First-principles data

Sc$_{4}$Cu$_{2}$ZnAl in R$\bar{3}$m was studied in r2SCAN, where its cell parameter a equals 4.676 Å, its c equals 22.89 Å, its volumetric mass density equals 4.590 g/cm³, its avg. NN distance r$_{NN}$ equals 2.824 Å and its average distance d$_{avg}$ from Cu to the 14 nearest atoms equals 3.055 Å. LiLuPdGe in F-43m was studied in r2SCAN, where its formation energy from the elements equals -0.8 eV per atom. Within r²SCAN+rVV10, ordered SnSe$_{0.5}$S$_{0.5}$ in Pm (3/3 superlattice) is found to have a volume per atom of 26 Å3/atom. TaNbPt in Fmmm was studied in r2SCAN, where its volume per atom equals 18 Å3/atom. ZrSeTe in P$\bar{3}$m1 was studied in LAK (remark: doubtful: it includes the strain energy of another functional's geometry), where its formation energy from the elements equals -1.2 eV per atom. Within r2SCAN, Rb2Pt3Se2S2 in Fmm2 (1 + 1 superlattice) is found to have an average distance d$_{avg}$ from Se to the 3 nearest atoms of 2.477 Å. Ta$_{2}$WTi in P4/mmm was studied in r2SCAN, where its formation energy from the elements equals 0.0 eV per atom. delafossite CuGaO2 in R-3m was studied in HSE06, where its cell parameter a equals 2.980 Å, its c equals 17.14 Å, its volumetric mass density equals 6.247 g/cm³, its avg. NN distance r$_{NN}$ equals 1.888 Å and its average distance d$_{avg}$ from Ga to the 6 nearest atoms equals 1.991 Å. In the lab, it shows a = 2.977, c = 17.171 Å (delafossite) and a density of 6.034 g/cm³ (X-ray). Within r2SCAN, NaCaCl3 in R3c is found to have a formation energy from the elements of -2.5 eV per atom. Within PBEsol, V2FeRu in Pmma (2 + 2 superlattice) is found to have a density of states within about 0.4 eV of the Fermi energy of 1.237 states/eV per atom, a spin polarization near the Fermi level of 30.52 % and a largest local spin magnetic moment μ$_{spin}$ of 1.224 μ_B. Within r2SCAN, Cs$_{3}$Rb$_{3}$TeSe$_{5}$ in P31m (2/2 superlattice) is found to have a calculated VBM–CBM gap of 1.2 eV. ZrRu2Ge2 in I4/mmm was studied in PET-OMAD-S (machine-learned potential), where its shear modulus (VRH average) equals 50.01 GPa, its Young's modulus (Voigt–Reuss–Hill average) equals 136.8 GPa, its second-order elastic constant C$_{11}$ equals 227.7 GPa, its second-order elastic constant C$_{12}$ equals 131.9 GPa, its second-order elastic constant C$_{13}$ equals 144.3 GPa and its second-order elastic constant C$_{33}$ equals 256.8 GPa.